| Compound | Space group | System | Functional | Remark | Result |
|---|---|---|---|---|---|
| MgV4O10 | P-1 | (001) surface, ending in O over V, from the bulk band edges | HSE06 | - | electron affinity 6.5 eV |
| platinum disulfide (PtS2) | R-3m | Br_S, at the chemical potential limit most favorable to the defect | r2SCAN+rVV10 with HSE06 band edges | - | defect formation energy at mid-gap 1.56 eV |
| AcSF | P4/nmm | F_i, at the chemical potential limit most favorable to the defect | r2SCAN with HSE06 band edges | - | defect formation energy at mid-gap 1.97 eV |
| C9H5N3 | P21/c | N vacancy, site 4e at 0.38 0.04 0.66 | r2SCAN+rVV10 with HSE06 band edges | - | zero-phonon line energy E_ZPL for capture of a hole by the defect with charge -1 2.14 eV; Franck–Condon shift for hole capture at charge -1 0.23 eV; ⟨ħω⟩ (h⁺ capture, initial q = -1) 108 meV; classical barrier height Eb for nonradiative h⁺ capture at q = -1 3.96 eV; luminescence band maximum for radiative capture of a hole by the defect with charge -1 1.91 eV; emission FWHM at 300 K for hole capture in charge state -1 0.38 eV |
| (0 4 1)-oriented Ho2ReB6 surface | Pbam | outermost layer B, subsurface 2 B | r2SCAN | - | work function Φ 3.8 eV |
| calcium selenogallate (CaGa2Se4) | I422 | Ga_Ca, at the chemical potential limit most favorable to the defect | r2SCAN+rVV10 with HSE06 band edges | - | defect formation energy at mid-gap 1.07 eV |
| Al4SnSe7 | Pc | Fe_Al, Wyck. 2a, frac. coords. 0.5 0.07 0.0, most defect-favoring growth limit | r2SCAN+rVV10 with HSE06 band edges | further charges may be stable | defect formation energy at mid-gap 0.35 eV |
| (1 0 0)-oriented Ho3PON4 surface | I4/mcm | outermost layer Ho, subsurface 2 N | r2SCAN | The ionisation energy lies outside the usual range, so it may be wrong; 4f levels left out | tensile surface stress τ averaged over in-plane directions 1.7 N/m |
| SrPb2P2 | R-3m | - | r2SCAN+rVV10 | - | exfoliation energy per unit area 25.7 meV Å⁻²; E_exf per atom 78 meV atom⁻¹; monolayer ionization potential 4.11 eV; 1L electron affinity 2.68 eV |
| (0 0 1)-oriented tau7-Fe2Al3Si3 surface | - | outermost layer half a layer of Si, subsurface 2 Al | r2SCAN | - | work function Φ 4.4 eV |
| (1 0 1)-oriented BaIn4 surface | I4/mmm | outermost layer In, subsurface In and In | r2SCAN | - | work function Φ 4.2 eV |
| Ni19Ge12 | C2 | (110) surface, ending in Ni6Ge2 over 2 Ge | r2SCAN | - | work function Φ 4.9 eV |
| MgF2 | Pa-3 | (111) surface, ending in 3 F over Mg4F2, from the bulk band edges | r2SCAN | - | IP 9.9 eV |
| (0001)-oriented beta-gallium(II) sulfide surface | - | outermost layer S, subsurface Ga, from the bulk band edges | HSE06 | - | electron affinity 3.7 eV |
| Mg2(BO3)F | Pnma | V_O, Wyckoff position 4c at (0.03, 0.25, 0.86) | r2SCAN with HSE06 band edges | further charges may be stable | emission FWHM at 300 K for hole capture in charge state 0 0.96 eV |
| MgCdO2 | Cm | Li_Mg, 2a site at (0, 0, 0) | r2SCAN with HSE06 band edges | - | (−/0) level relative to the valence band maximum 0.88 eV; (−/0) level's depth below the conduction band minimum 1.54 eV |
| (1 -1 0)-oriented Cs4B9S9 surface | P-1 | outermost layer S, subsurface Cs | r2SCAN | - | energy of filled surface states above the top of the valence band 0.30 eV; tensile surface stress τ averaged over in-plane directions 0.2 N/m |
| (0 1 0)-oriented alluaudite-type Na3In2(PO4)3 surface | - | outermost layer half a layer of Na2O4, subsurface Na | r2SCAN | - | energy of filled surface states above the top of the valence band 0.93 eV; offset of the empty surface band minimum below the bulk CBM 0.38 eV; tensile surface stress τ averaged over in-plane directions 0.9 N/m |
| LuMoO4Br | P-1 | (010) surface, ending in OBr over LuO, from the bulk band edges | HSE06 | - | IP 7.3 eV |
| thortveitite (scandium disilicate) | C2/m | Zr_Sc, at the chemical potential limit most favorable to the defect | r2SCAN with HSE06 band edges | - | defect formation energy ΔHD,q (q = +1, EF = EV) -3.85 eV; defect formation energy ΔHD,q (q = 0, EF = EV) 1.46 eV |
| (11-20)-oriented Li(O2)4 surface | R-3m | outermost layer half a layer of O, subsurface LiO4 | r2SCAN+rVV10 | - | perpendicular relaxation of the outermost oxygen atoms away from the slab's central plane 0.29 angstrom |
| Y0.75La0.25PtAl | Pnma | substitutionally disordered alloy | r2SCAN | - | enthalpy of formation -1.2 eV atom⁻¹ |
| Ta3N5 | Cmcm | O on N's site, site 8f at 0 0.05 0.12, in equilibrium with the phases into which the crystal would decompose | r2SCAN with HSE06 band edges | - | defect formation energy at mid-gap -0.76 eV |
| CuMg2GaS4 | I-42m | V_S | r2SCAN with HSE06 band edges | - | free-to-bound emission linewidth at 300 K (electron capture in charge state +2) 0.61 eV |